DFT results

Crystal  Functional  Remark  ΔrH(298 K) [kJ mol⁻¹]
homogeneous gas-phase protolytic reaction between MoO2Cl2 and HCOOH producing MoO2(HCOO)Cl and HCl  PW6B95-D3(BJ)//ωB97X-D3(BJ)  the same calculation in ωB97M-V missed its lab check on transition metals' reaction enthalpies  25.6